DFT results

* (100) W7Mo5 surface [C2/m], 20.0 Å film: PET-OMat-S (machine-learned potential) surface energy 3.0 J/m²